According to r2SCAN+rVV10, tetragonal strontium arsenide SrAs2 (I4/mmm) has a mass per unit volume of 4.96 g/cm^3, an energy relative to competing phases of 213 meV/atom, an E_coh of 3.42 eV/atom and an electronic density of states at the Fermi level N(E_F) of 0.29 per eV per atom.
At the r2SCAN level, orthorhombic NaPH2 (Imm2) shows a mass per unit volume of 1.51 g/cm^3, an energy relative to competing phases of 20 meV/atom and an E_coh of 2.53 eV/atom.
As measured, GaGeTe (R-3m) has a density of 5.46 g/cm³ (rhombohedral, calculated from lattice parameters, X-ray). According to r2SCAN+D4, rhombohedral GaGeTe (R-3m) has a mass per unit volume of 5.37 g/cm^3 and an energy relative to competing phases of -3 meV/atom.
According to optB86b-vdW, monoclinic K2(NH3)H2 (Cm) has a mass per unit volume of 1.32 g/cm^3 and an energy relative to competing phases of 31 meV/atom.
At the PBE level, MoMn2B4 (Immm) shows a mass per unit volume of 6.94 g/cm^3, an energy relative to competing phases of 5 meV/atom, an E_coh of 6.05 eV/atom and an electronic density of states at the Fermi level N(E_F) of 0.31 per eV per atom.
According to r2SCAN+rVV10, tetragonal lanthanum chloride LaCl2 (I4/mmm) has a mass per unit volume of 4.68 g/cm^3, an energy relative to competing phases of 50 meV/atom, an E_coh of 4.80 eV/atom and an electronic density of states at the Fermi level N(E_F) of 0.30 per eV per atom.
At the r2SCAN+rVV10 level, monoclinic Hf(CN2)2 (P2/c) shows a mass per unit volume of 4.67 g/cm^3 and an E_coh of 6.48 eV/atom.
At the r2SCAN level, Mg2RuH2 (I4/mmm) shows a mass per unit volume of 4.52 g/cm^3, an energy relative to competing phases of 28 meV/atom and an E_coh of 3.16 eV/atom.
According to r2SCAN, tetragonal cesium molybdenum rhenium oxide Cs4MoRe2O12 (I-42d) has a mass per unit volume of 4.33 g/cm^3, an energy relative to competing phases of 38 meV/atom and an E_coh of 5.14 eV/atom.
According to r2SCAN+rVV10, orthorhombic intermetallic Ba2Pb (Pnma) has a mass per unit volume of 6.06 g/cm^3, an energy relative to competing phases of -92 meV/atom and an E_coh of 3.27 eV/atom.
At the r2SCAN+rVV10 level, cubic palladium bismuth arsenide PdBiAs (P2_13) shows a mass per unit volume of 10.00 g/cm^3, an E_coh of 3.60 eV/atom and an electronic density of states at the Fermi level N(E_F) of 0.322 per eV per atom.
According to r2SCAN, orthorhombic lithium lanthanum tin germanide LiLaSnGe (Cmcm) has a mass per unit volume of 6.13 g/cm^3, an energy relative to competing phases of 9 meV/atom, an E_coh of 3.90 eV/atom and an electronic density of states at the Fermi level N(E_F) of 0.25 per eV per atom.